At the r2SCAN+U+rVV10 level, Rb2WBr2Cl4 in I4/mmm, No. 139 shows a principal EFG component Vzz at the Rb site of 1.75 ×10²¹ V/m², a rubidium electric field gradient (EFG) asymmetry parameter of 0.00, a Rb quadrupolar coupling constant CQ (absolute value) of 5.63 MHz, a highest nuclear quadrupole resonance frequency of rubidium of 2.82 MHz, a principal EFG component Vzz at the W site of -21.3 ×10²¹ V/m² and a tungsten electric field gradient (EFG) asymmetry parameter of 0.00.
At the DFT-r2SCAN level, Ba3Pt2Zn in Pnma, No. 62 shows a principal EFG component Vzz at the Zn site of 6.63 ×10²¹ V/m², a zinc electric field gradient (EFG) asymmetry parameter of 0.35, a Zn quadrupolar coupling constant CQ (absolute value) of 19.5 MHz and a highest nuclear quadrupole resonance frequency of zinc of 5.73 MHz.
At the r2SCAN+rVV10 level, TlSe-type TlInS2 shows a principal EFG component Vzz at the Tl site of 2.35 ×10²¹ V/m², a thallium electric field gradient (EFG) asymmetry parameter of 0.00, a principal EFG component Vzz at the In site of -6.05 ×10²¹ V/m², an indium electric field gradient (EFG) asymmetry parameter of 0.00, an In quadrupolar coupling constant CQ (absolute value) of 113 MHz and a highest nuclear quadrupole resonance frequency of indium of 18.8 MHz.
According to r2SCAN+U, Na3CrF6 in P21/c has a principal EFG component Vzz at the Cr site of -0.41 ×10²¹ V/m², a chromium electric field gradient (EFG) asymmetry parameter of 0.79, a Cr quadrupolar coupling constant CQ (absolute value) of 1.48 MHz and a highest nuclear quadrupole resonance frequency of chromium of 0.811 MHz.
At the DFT-r2SCAN level, YSc2Cu9 in R-3m, No. 166 shows a principal EFG component Vzz at the Y site of 5.83 ×10²¹ V/m² and an yttrium electric field gradient (EFG) asymmetry parameter of 0.00.
According to DFT-r2SCAN, Bi2Ti4O11 in C2/m has a principal EFG component Vzz at the Bi site of -56.6 ×10²¹ V/m², a bismuth electric field gradient (EFG) asymmetry parameter of 0.53, a Bi quadrupolar coupling constant CQ (absolute value) of 577 MHz and a highest nuclear quadrupole resonance frequency of bismuth of 94.0 MHz.
At the DFT-r2SCAN level, Ba2Mg3Zn in R-3m, No. 166 shows a principal EFG component Vzz at the Ba site of -2.43 ×10²¹ V/m², a barium electric field gradient (EFG) asymmetry parameter of 0.00, a Ba quadrupolar coupling constant CQ (absolute value) of 13.9 MHz, a highest nuclear quadrupole resonance frequency of barium of 6.93 MHz, a principal EFG component Vzz at the Mg site of 0.38 ×10²¹ V/m² and a magnesium electric field gradient (EFG) asymmetry parameter of 0.41.
According to DFT-r2SCAN, CaMg2Ga in Cmcm, No. 63 has a principal EFG component Vzz at the Ca site of 2.17 ×10²¹ V/m², a calcium electric field gradient (EFG) asymmetry parameter of 0.82, a Ca quadrupolar coupling constant CQ (absolute value) of 2.15 MHz, a highest nuclear quadrupole resonance frequency of calcium of 0.427 MHz, a principal EFG component Vzz at the Mg site of 0.41 ×10²¹ V/m² and a magnesium electric field gradient (EFG) asymmetry parameter of 0.80.